Simulation summary

H1 Sb1 Sr1 Zn1 (space group P4/nmm) by hybrid DFT (HSE06) => theoretical energy band gap 0.40 eV
Mn6 Pt1 Ru1 (space group P4/mmm) by DFT (r2SCAN) => theoretical energy band gap 0.00 eV
DyRhIn5 (space group P4/mmm) by DFT (r2SCAN) (remark: 4f levels left out) => theoretical energy band gap 0.00 eV
Cu1 La2 O10 Ti3 (space group I-4m2) by hybrid DFT (HSE06) => theoretical energy band gap 3.55 eV
F6 Fr1 Ti1 V1 (space group Imma) by hybrid DFT (HSE06) => theoretical energy band gap 1.70 eV
Hg5TeS4 (space group P3m1) by hybrid DFT (HSE06) => theoretical energy band gap 0.00 eV
Ir1 La1 Mg1 O6 (space group P312) by hybrid DFT (HSE06) => theoretical energy band gap 0.00 eV
Ag3 Cl8 Np1 (space group R-3m) by r²SCAN+rVV10 => theoretical energy band gap 0.00 eV
K3NpS4 (space group P2/c) by hybrid DFT (HSE06) => theoretical energy band gap 1.14 eV
Ge6 Pd4 Sc5 (space group Immm) by DFT (r2SCAN) => theoretical energy band gap 0.00 eV
C20H28N2O4 (space group P-1) by hybrid DFT (HSE06) => theoretical energy band gap 3.55 eV
Ba1 Cl6 Mn1 Na1 (space group C2) by r²SCAN+U+rVV10 => theoretical energy band gap 0.83 eV
Mg2Ir2Ga (space group Immm) by DFT (r2SCAN) => theoretical energy band gap 0.00 eV
Cr1 Cu1 S3 Sr1 (space group P21/m) by hybrid DFT (HSE06) => theoretical energy band gap 1.48 eV
Al2 Fe1 O4 (space group I41/amd) by r²SCAN+U => theoretical energy band gap 2.80 eV
Bi2FeHfO6 (space group P21/c) by hybrid DFT (HSE06) => theoretical energy band gap 2.95 eV
VFe (space group Pm-3m) by DFT (r2SCAN) => theoretical energy band gap 0.00 eV
Fe1 Pd1 Sb2 Zr2 (space group I-42d) by hybrid DFT (HSE06) => theoretical energy band gap 1.14 eV
Cs1 Ho1 I6 Li2 (space group R-3) by hybrid DFT (HSE06) (remark: 4f levels left out) => theoretical energy band gap 4.36 eV
Ca1 Cu4 O8 Sr2 (space group Cmmm) by hybrid DFT (HSE06) => theoretical energy band gap 0.00 eV
Al1 Ni1 Zn2 (space group Pmmn) by DFT (r2SCAN) => theoretical energy band gap 0.00 eV
RbKH2 (space group R-3m) by hybrid DFT (HSE06) => theoretical energy band gap 4.13 eV
Zr5GaSb3 (space group P63/mcm) by DFT (r2SCAN) => theoretical energy band gap 0.00 eV
Ga1 O4 Sb1 (space group P21/c) by hybrid DFT (HSE06) => theoretical energy band gap 3.10 eV